{"compound": "PdAu5", "space_group": "No. 65", "method": "r2SCAN", "calculated energy band gap [eV]": 0.0}
{"compound": "Ca2SnO4 (calcium orthostannate)", "space_group": "No. 138", "method": "HSE06", "calculated energy band gap [eV]": 4.8, "lab value": "Ca2SnO4 (Pbam): band gap 5.05 eV"}
{"compound": "K2MnW3O12", "space_group": "No. 166", "method": "r2SCAN+U", "calculated energy band gap [eV]": 2.0}
{"compound": "Ru2GaP", "space_group": "No. 123", "method": "r2SCAN", "calculated energy band gap [eV]": 0.0}
{"compound": "Tb3Ga5O12", "space_group": "No. 230", "method": "HSE06", "remark": "4f levels left out", "calculated energy band gap [eV]": 5.2}
{"compound": "RbCoIrCl6", "space_group": "C2", "method": "HSE06", "calculated energy band gap [eV]": 3.5}
{"compound": "CoFeAlO4", "space_group": "No. 76", "method": "HSE06", "calculated energy band gap [eV]": 2.9}
{"compound": "K3Mg2CdF9", "space_group": "No. 164", "method": "HSE06", "calculated energy band gap [eV]": 7.7}
{"compound": "Ni2HTeO6", "space_group": "P1", "method": "HSE06", "calculated energy band gap [eV]": 2.1}
{"compound": "Ba2AuSe", "space_group": "No. 63", "method": "HSE06", "calculated energy band gap [eV]": 0.0}
{"compound": "Cu6IO8Br", "space_group": "Fm-3m", "method": "HSE06", "calculated energy band gap [eV]": 2.8}
{"compound": "Ba2NiN2", "space_group": "No. 139", "method": "HSE06", "calculated energy band gap [eV]": 1.9}
{"compound": "PbFeCr2F8", "space_group": "No. 2", "method": "r2SCAN+U", "calculated energy band gap [eV]": 2.1}
{"compound": "LaPd6Sb4", "space_group": "P-6m2", "method": "r2SCAN", "calculated energy band gap [eV]": 0.0}
{"compound": "PdCuAs6", "space_group": "C2/m", "method": "r2SCAN", "calculated energy band gap [eV]": 0.0}
{"compound": "Na2CuAuF8", "space_group": "P-1", "method": "HSE06", "calculated energy band gap [eV]": 3.4}
{"compound": "Cu2TaS4", "space_group": "No. 111", "method": "r2SCAN+rVV10", "calculated energy band gap [eV]": 0.0}
{"compound": "Cs2HgMnBr6", "space_group": "Fm-3m", "method": "HSE06", "calculated energy band gap [eV]": 0.9}
{"compound": "ScGe", "space_group": "I41/amd", "method": "r2SCAN", "calculated energy band gap [eV]": 0.0}
{"compound": "Rb3MnIn3Br8", "space_group": "No. 166", "method": "HSE06", "calculated energy band gap [eV]": 3.4}
{"compound": "EuGdRuH6", "space_group": "No. 216", "method": "HSE06", "calculated energy band gap [eV]": 0.0}
{"compound": "Rb2CmNb2O7", "space_group": "No. 63", "method": "HSE06", "calculated energy band gap [eV]": 0.4}
{"compound": "Zn2RuCl8", "space_group": "No. 2", "method": "HSE06", "calculated energy band gap [eV]": 1.8}
{"compound": "YScSn", "space_group": "P4/nmm", "method": "r2SCAN", "calculated energy band gap [eV]": 0.0}